crystal  symmetry  case  method  remark  result
CH3N(CH)CH adsorbed on Al/Rh-terminated RhAl(110)  -  -  rev-vdW-DF2  -  net Bader charge on the adsorbate -0.68 e; work function change on adsorption (one adsorbate per 1.01 nm²) -1.06 eV; highest harmonic wavenumber of the adsorbate 3054 cm-1
reaction Ru(C2H5)Cp(CO)2* + O* → Ru(cyclo[CCHCHCHCH])(C2H5)(CO)2* + OH* on Ru(10-15)  -  -  harmonic transition-state theory on optB88-vdW//rev-vdW-DF2  the same calculation in rev-vdW-DF2 missed its lab check on barriers  log10 of the forward rate constant in s⁻¹ (200 °C, per site at unit coverages) -1.7; log10 of the forward rate constant in s⁻¹ (300 °C, per site at unit coverages) 0.8; log10 of the forward rate constant in s⁻¹ (400 °C, per site at unit coverages) 2.5; log10 of the backward rate constant in s⁻¹ (300 °C, per site at unit coverages) -8.8
polar o-Hf₀.₅Zr₀.₅O₂ with 12.5% of the cations replaced by La and 3.12% of the O sites left vacant as compensation  -  (111) layer biaxially strained by +2%, one Hf₁₄Zr₁₄La₄O₆₂ quasirandom cell, no configurational averaging  r2SCAN+rVV10  the polar phase is strongly distorted  volume per cation site 35.62 Å³; mean polar displacement of the anions from their fluorite sites 0.170 Å; mean in-plane stress (positive if tensile) 5.5 GPa
the gas-phase dissociative electron attachment e⁻ + BH2(NH3) → BH(NH3) + H⁻  -  -  CCSD(T)//ωB97X-D3(BJ)  not checked against measurements; a ground state's spin is unsure; spin-contaminated  thermochemical threshold energy at 0 K 3.43 eV
antipolar orthorhombic (Pbca) Hf0.5Zr0.5O2 with Y on 3.12% of the cation sites, Gd on 3.12% of the cation sites and compensating vacancies on 1.56% of the O sites  -  stress-free, one quasi-random Hf15Zr15YGdO63 cell  r2SCAN meta-GGA  not checked against measurements  shortest edge of the pseudocubic cell 5.044 Å; middle edge of the pseudocubic cell 5.110 Å; longest edge of the pseudocubic cell 5.265 Å
hydroxylated monoclinic ZrO2(-111), with 4.5 bridging OH per nm²  -  reaction O-H* + HfCpCl3 → O-HfCl3* + CpH (HfCpCl3 = trichloro(cyclopentadienyl)hafnium), 1.33 nm² cell  ωB97M-V//r2SCAN+rVV10  not checked against measurements  reaction energy (from the separated reactants to the adsorbed products) -2.36 eV; reaction energy (from the separated reactants to the separated products) -1.80 eV; desorption energy of the gaseous product 0.55 eV
amorphous SiBCN with 8% H (modelled as Si28B24N54C8H10)  -  reaction Si-C + HBr → Si-Br + H-C of one molecule with one Si-C bond, at one 1.89 Å bond picked for a low transition state and as typical, with the attacked Si bonded to 2 N and 2 C, and the leaving C to 1 B and 3 Si at angles of 81°, 103° and 115° to the bond, in the product  r2SCAN+rVV10  the glass is a bond-switching model; other bonds change too; the molecule splits at another bond first  distance from the attacked Si to the leaving C 2.98 Å; distance from the attacked Si to the molecule's Br 2.41 Å; distance from the molecule's Br to the transferred H 4.55 Å; distance from the leaving C to the transferred H 1.11 Å
rutile TiO2 with 1 In for Ti and 1 interstitial H in 8 formula units  -  lowest arrangement found, stress-free, space group P1, the ideal rutile cell's axes a ≤ b, single domain at 0 K and fixed strain  r2SCAN+rVV10 with its own Born charges and ε∞  this method missed its lab check; undoped rutile TiO2 comes out much too soft  static permittivity along a 83.3; static permittivity along b 78.3; static permittivity along c 71.3
wurtzite BeO  P63mc  C on O's site  r2SCAN with HSE06 band edges  such peaks were too low in GaN  emission peak if radiative (hole capture at charge -2) 3.80 eV
otherwise clean (101̄0)-oriented GaN surface  -  reaction CH3* + H* → CH4(g) (recombinative desorption) at two bonded surface atoms (Al-CH3 and N-H), surface cell area 1.32 nm²  ωB97M-V//r2SCAN+rVV10  r2SCAN+rVV10 missed its lab check on barriers  activation barrier 2.12 eV
nitrogen incorporated in place of oxygen in an amorphous In-Ga-O network (In-to-Ga ratio of 3 to 1)  -  on a threefold O site with Ga (1.84, 1.88 Å) and In (2.18 Å) neighbors in the defect-free host, Fermi energy at the conduction band edge, with respect to ½N₂ and ½O₂  DD-PBE0  a learned potential made the glass; not checked against measurements, and a related check on crystals missed; one site in one model  formation energy (charge +1) 5.42 eV; formation energy (charge -1) 3.88 eV
amorphous indium gallium zinc oxide with an atomic ratio of In:Ga:Zn = 2:1:1  -  O atom (bonded to 2 In, 1 Ga and 1 Zn; 3.06 Å from the defect) at interstitial H (charge -1; as H on metal; nearest metals Zn at 1.5 Å, Ga at 2.1 Å, In at 2.6 Å, In at 3.2 Å and Ga at 3.5 Å)  HSE06 on r2SCAN geometries  such values missed their lab check; a learned potential made the glass; usually not the lowest form at this charge  quadrupole coupling C_Q of ¹⁷O -2.59 MHz
β-Si₃N₄(0001) with 6.0 × 10¹⁴ OH/cm² and 6.0 × 10¹⁴ NH/cm²  -  etch step (*N)2(*NH)Si(OH) + HF(g) + NH3(g) → (*N)(*NH)SiF(OH) + *NH + NH3(g) (HF breaking the Si-N back bond (to *N), with NH3 as the proton's relay), 1.50 nm² supercell  r2SCAN+rVV10  one edge is a state of the slab's back; the surface is metastable, as it has a lower form  computed gap of the thin slab with its surface states (before the step) 4.63 eV; computed gap of the thin slab with its surface states (after the step, with any gaseous product gone) 4.64 eV
gas-phase reaction Co2(CO)8 → 2 Co(CO)4  -  -  a collision-limit estimate on ωB97M(2)//PBE0-D3(BJ)  not checked against measurements; far from the other functionals; the dimer is a loose pair  log10 of an upper bound on the high-pressure rate constant in s⁻¹ (200 °C) -5.8; log10 of an upper bound on the high-pressure rate constant in s⁻¹ (300 °C) -1.1; log10 of an upper bound on the high-pressure rate constant in s⁻¹ (400 °C) 2.2
Si₄O₅N₂ layer on the (001) surface of silicon  -  N atom (bonded to 3 Si at 1.69 to 1.72 Å; 4.9 Å from the defect's centre; 1.9 Å into the amorphous Si4O5N2 from the interface) at interstitial H (charge -1; 1.4 Å into the Si from the interface) in a stack  HSE06 ΔSCF  atoms' shifts narrowly missed their lab check; one small model of the interface  core-level N 1s binding-energy shift (relative to the same atom without the defect) -0.37 eV
oxygen vacancy near the a-Al₂O₃/a-InGaZn₄O₇ interface  -  interface 1, depth 0.7 Å into a-Al₂O₃, CN(Al) = 2, CN(Zn) = 1  HISS  one site in one model; a metastable level in HSE06; includes a wider rearrangement of the stack; the same calculation in HSE06 missed its lab check  transition level above valence band of amorphous InGaZn4O7 (+1/0) 3.10 eV
InGaZnO4  P2/m  Rh on Ga's site, with its cations ordered, net spin 2 μB at charge 0 and 1 μB at charge -1  r2SCAN meta-GGA  one charge would lose its carrier to a band; such barriers missed their lab check, and real ones can be far lower  classical capture barrier from the configuration-coordinate curves (electron capture at charge 0) 0.42 eV
bare Cu(100) surface  -  ordered monolayer of the sulfonic acid C12H26O3S (R-SO3H → RSO3* + ½ H2, R = dodecyl), grafting density 5.26 molecules/nm², 2 per simulation cell  r2SCAN+rVV10 on rev-vdW-DF2 geometries  not checked against measurements  reaction energy per molecule (from the uncoated surface and the gas, negative if favourable) -2.47 eV; work function of the uncoated surface 4.66 eV
oxygen vacancy in amorphous In–Ga–Zn–O (In:Ga:Zn = 4:1:1)  -  N = 174 atoms, sample 2, EF − E_CBM = 0, with respect to ½O₂  DD-PBE0  a learned potential made the glass; not checked against measurements; corrected for the glass's own relaxation  formation energy at the most stable site (charge +2) 2.45 eV
amorphous In-Ga-Zn oxide (In:Ga:Zn = 5:1:6)  -  O atom (neighbours Zn at 1.95 Å (which has 4 O), Zn at 2.07 Å (3 O), In at 2.24 Å (5 O), In at 2.30 Å (6 O); 2.66 Å from the defect) at an O vacancy holding one H (charge 0; as H on metal; the missing O was bonded to 1 In and 3 Zn; nearest metals Zn at 1.9 Å, Zn at 2.0 Å, In at 2.2 Å, Zn at 2.2 Å and Zn at 3.1 Å)  r2SCAN meta-GGA  a learned potential made the glass; it may ionize in a larger cell; this form is never the stable one in HSE06  net s spin on the atom (in its PAW sphere) 0.004 electrons; net p spin on the atom (in its PAW sphere) 0.023 electrons
CH₃OH(a) → CH₃(a) + OH(a) on the molybdenum (110) surface  -  -  r2SCAN+rVV10//rev-vdW-DF2  not checked against measurements  reaction energy (each species adsorbed separately) -2.18 eV
amorphous MoO₃, OH coverage 4.1 nm⁻² (native MoOx model)  -  reaction Ru(dmpd)2 → Ru(dmpd)* + dmpd* (Ru(dmpd)2 = bis(2,4-dimethylpentadienyl)ruthenium), 1.46 nm² supercell, gas pressure 10 Pa  transition-state theory on optB88-vdW//r2SCAN+rVV10  r2SCAN+rVV10 missed its lab check on sticking probabilities; a structure isn't fully relaxed; from a constrained structure, not a true saddle; includes a surface proton's move; its electronic state is in doubt; one patch of a glass that a learned potential made; the product can fall back, so it assumes a further step that takes 1 s; with estimated vibrations  log10 of the net rate per site in s⁻¹, ignoring competing reactions (150 °C) -18.9; log10 of the net rate per site in s⁻¹, ignoring competing reactions (250 °C) -16.0; log10 of the net rate per site in s⁻¹, ignoring competing reactions (350 °C) -16.3; log10 of the net rate per site in s⁻¹, ignoring competing reactions (450 °C) -16.5
single-layer SnS with the SnS structure  -  biaxial strain ε = -4%, zero polar displacement, lattice fixed to that of the polar phase  DFT-LDA  not checked against measurements; it has no polar well  energy relative to the polar form 0.00 meV per 4-atom cell
cleavage of the ZnCl₂–PH₃ bond in gas-phase ZnCl₂(PH₃)  -  -  PBE0-D3(BJ)//ωB97X-D3(BJ)  not checked against measurements  bond dissociation energy at 0 K 0.46 eV
one V atom on free-standing graphene with a four-atom hole (one C and its three neighbours) whose 6 rim atoms each carry one H  -  -  HSE06+rVV10 on r2SCAN+rVV10 geometries  the same calculation in r2SCAN+rVV10 missed its lab check  binding energy (at its deepest site, against the free atom, positive if bound) 2.17 eV; energy relative to an adatom on the pristine sheet (at its deepest site) -1.41 eV
zinc-blende SiGe  F4̄3m  point defect B(Ge), alloy with ordered site occupancies, energetically preferred defect structure taken separately for each charge  r2SCAN meta-GGA  not checked against measurements  relaxation volume (charge -1, Fermi level at the valence band top) -21.9 Å³; relaxation volume (charge -1, Fermi level at the conduction band bottom) -19.1 Å³; slope of the formation energy with tensile biaxial strain in the (001) plane (charge -1, Fermi level at the valence band top) 150 meV/%; slope of the formation energy with tensile strain under uniaxial stress along [110] (charge -1, Fermi level at the valence band top) 72 meV/%
free-standing 2H-MoSe₂ monolayer with Cr at the Se site  -  -  HSE06 hybrid DFT  may be a broken-symmetry spin state; such sites, shapes and spins missed their lab check  net spin moment (charge 0) 4 μB; net spin moment (charge -1) 3 μB
non-crystalline Ga-Zn oxide of metal composition Ga:Zn = 2:1  -  O atom (bonded to 2 Ga and 1 Zn; 3.94 Å from the defect) at an O vacancy holding one H (charge -1; as H on metal; the missing O was bonded to 3 Ga; nearest metals Ga at 1.4 Å, Ga at 1.6 Å, Ga at 2.2 Å, Ga at 3.4 Å and Zn at 3.4 Å)  r2SCAN meta-GGA  not checked against measurements; a learned potential made the glass; metals trap two of the electrons, and in HSE06 such forms are almost never as stable as charge +1; without the cell's charged background, about 0.2 eV higher per unit of positive charge; with the core hole its sign may differ  initial-state O 1s binding-energy shift (relative to its element's mean in the defect-free film) -0.66 eV; initial-state O 1s binding-energy shift (relative to the same atom without the defect) -0.23 eV
wurtzite AlN  P63mc  Si on Al's site, charge -1  r2SCAN meta-GGA  such values missed their lab check, which had only other elements  initial-state Al 2p binding-energy shift from the perfect crystal (one atom 4.8 Å from the defect's centre) -0.62 eV
an isolated pair of neutral B and Na atoms  -  lowest electronic state found, the interaction energy over the bare nuclei's repulsion  scalar-relativistic r2SCAN  not checked against measurements  screening function (0.6 Å apart) 0.0768; screening function (0.7 Å apart) 0.0529; screening function (0.8 Å apart) 0.0375; screening function (0.9 Å apart) 0.0276; screening function (1 Å apart) 0.0210; screening function (1.1 Å apart) 0.0164
fcc Rh(111)/NaCl-type TiN(001) (6 atomic layers)/fcc Rh(111) stack  -  bottom-to-top order, 16:11:16 commensurate interface supercell (surface cells per layer), max. strain 1.6%, layer-to-layer twist of close-packed rows 4°, then 4°, top electrode twinned with respect to the bottom one  r2SCAN meta-GGA  an idealized interface  net Bader charge per area of the lower Rh -3.2 e/nm²; net Bader charge per area of the TiN 5.4 e/nm²; net Bader charge per area of the upper Rh -2.2 e/nm²
Ti vacancy on Si-terminated C49 TiSi2(021)  -  without surface reconstruction  DFT (PBEsol)  not checked against measurements; its lowest form is Si vacancy plus Ti vacancy plus Si adatom; another, rearranged cut of this plane is lower; this ideal face wouldn't be stable in equilibrium  effective formation energy (against the bulk, stoichiometric crystal at 300 °C) 0.79 eV